Simulation summary

When triclinic CoGa2O5 [#2] is calculated with r²SCAN+U, the ΔEf is -1.60 eV atom⁻¹.